Calculated properties

amorphous form of InGaZnO₄, Zn atom (bonded to 5 O; 3.93 Å from the defect) at interstitial H (charge +1; as a hydroxyl; nearest metals Zn at 2.5 Å, Ga at 2.5 Å, In at 2.6 Å, In at 3.4 Å and In at 3.4 Å) by LAK on r2SCAN geometries (remark: such values missed their lab check; a learned potential made the glass) => ⁶⁷Zn NMR quadrupolar coupling parameter C_Q 14.3 MHz